formula & space group & functional & result \\
\hline
La$_6$Ge$_2$BiSe$_3$ & No. 12 & r2SCAN+rVV10 & nearest-neighbour bond length d(La–Ge) 3.04 Å; nearest-neighbour bond length d(La–Se) 3.07 Å; nearest-neighbour bond length d(La–Bi) 3.19 Å \\
LaHfZn17 & R3m & r²SCAN & d$_{NN}$(Zn–Zn) 2.52 Å; nearest-neighbour bond length d(Hf–Zn) 2.92 Å; nearest-neighbour bond length d(La–Zn) 3.14 Å \\
rock-salt LaO & Fm-3m & r²SCAN & nearest-neighbour bond length d(La–O) 2.57 Å \\
TaAu$_4$Zn$_5$ & No. 123 & r²SCAN & nearest-neighbour bond length d(Au–Zn) 2.74 Å; nearest-neighbour bond length d(Ta–Zn) 2.81 Å \\
Cu$_2$ZnO$_4$ & No. 88 & r²SCAN & nearest-neighbour bond length d(Cu–O) 1.82 Å; nearest-neighbour bond length d(Zn–O) 2.13 Å \\
Ca$_2$ZnBiN & No. 123 & r²SCAN & nearest-neighbour bond length d(Zn–N) 2.03 Å; nearest-neighbour bond length d(Ca–N) 2.52 Å; nearest-neighbour bond length d(Ca–Bi) 3.23 Å \\
Rb$_3$Y$_2$PuO$_6$ & No. 12 & r2SCAN+U & nearest-neighbour bond length d(Y–O) 2.31 Å; nearest-neighbour bond length d(Pu–O) 2.39 Å; nearest-neighbour bond length d(Rb–O) 2.89 Å \\
Y$_2$Rh$_5$ZnGa$_2$ & No. 127 & r²SCAN & nearest-neighbour bond length d(Rh–Ga) 2.46 Å; nearest-neighbour bond length d(Rh–Zn) 2.70 Å; nearest-neighbour bond length d(Y–Ga) 2.76 Å \\
LaAuSi3 & P2/m & r²SCAN & d$_{NN}$(Si–Si) 2.35 Å; nearest-neighbour bond length d(Au–Si) 2.45 Å; nearest-neighbour bond length d(La–Si) 3.09 Å \\
CaRh6SiSb3 & P-6m2 & r²SCAN & nearest-neighbour bond length d(Rh–Si) 2.49 Å; nearest-neighbour bond length d(Rh–Sb) 2.59 Å; nearest-neighbour bond length d(Ca–Sb) 3.12 Å \\
CaIn$_2$Cl$_6$ & No. 15 & r2SCAN+rVV10 & nearest-neighbour bond length d(In–Cl) 2.44 Å; nearest-neighbour bond length d(Ca–Cl) 2.72 Å \\
C$_8$H$_{10}$Cu$_2$F$_4$N$_4$O$_2$ & No. 14 & r2SCAN+rVV10 & nearest-neighbour bond length d(O–H) 1.00 Å; nearest-neighbour bond length d(C–H) 1.08 Å; nearest-neighbour bond length d(C–N) 1.33 Å; nearest-neighbour bond length d(H–F) 1.52 Å; nearest-neighbour bond length d(Cu–F) 1.90 Å \\
Ti$_4$GaAl & No. 123 & r²SCAN & nearest-neighbour bond length d(Ti–Ga) 2.74 Å; d$_{NN}$(Ti–Ti) 2.78 Å; nearest-neighbour bond length d(Ti–Al) 2.79 Å \\
ZnMn$_3$O$_{10}$ & No. 2 & r2SCAN+U+rVV10 & d$_{NN}$(O–O) 1.20 Å; nearest-neighbour bond length d(Mn–O) 1.88 Å; nearest-neighbour bond length d(Zn–O) 1.88 Å \\
TlUVO$_6$ & No. 5 & r²SCAN & nearest-neighbour bond length d(V–O) 1.70 Å; nearest-neighbour bond length d(U–O) 1.80 Å; nearest-neighbour bond length d(Tl–O) 2.85 Å \\
Sr4N2Br & R-3m & r2SCAN+rVV10 & nearest-neighbour bond length d(Sr–N) 2.60 Å; nearest-neighbour bond length d(Sr–Br) 3.23 Å \\